DFT results

At the SevenNet-l3i5 (machine-learned potential) level, Cd3MgO4 in No. 65 shows an average volume per atom of 13 Å³ per atom. At the N12 level, MnS2 in No. 166 (under biaxial strain of +3.6% in the (0001) plane, other dimensions fixed) shows a magnetization M of 1.0 μB per atom. According to r2SCAN, SnCd4S5 in No. 139 has a theoretical density of 5.748 g/cm3, a mean nearest-neighbour distance of 2.710 Å, an a-axis length of 3.909 Å, a lattice parameter c of 27.56 Å and a ⟨dNN⟩ (Cd site, 6-fold coordination) of 2.755 Å. At the PBEsol+SOC level, CsAcF4 in P4/mmm (remark: doubtful) shows a reciprocal of the direction-averaged inverse hole effective mass of 3.653 m₀. At the r2SCAN level, NiPtMo2 in No. 139 shows an average volume per atom of 14 Å³ per atom. According to PET-OMat-S (machine-learned potential), LiLaTe2 in P3m1 has a modulus of rigidity (Hill average) of 8.07 GPa, a modulus of elasticity (Hill average) of 21.87 GPa, a second-order elastic constant C11 of 48.82 GPa, a second-order elastic constant C12 of 14.06 GPa, a second-order elastic constant C13 of 15.98 GPa and a second-order elastic constant C33 of 36.95 GPa. At the SCAN+rVV10 level, InGa2B2P5 in R3m shows an E_form of -0.1 eV per atom. At the r2SCAN level, InNi2Ba2 in No. 166 shows an E_form of -0.2 eV per atom. According to PET-OMat-S+D3(BJ) (machine-learned potential), CrAs2 in P-6m2 has an E_form of 0.0 eV per atom. At the MACE-MPA-0 (machine-learned potential) level, LiIrSSe in R3m shows an E_form of -0.5 eV per atom. At the r2SCAN level, Mg4SeTe3 in No. 160 (-0.8% isotropic strain within the (0001) plane) shows a theoretical direct band gap of 2.579 eV. According to PBEsol, ZrNbSe4 in I-4m2 has an average volume per atom of 23 Å³ per atom.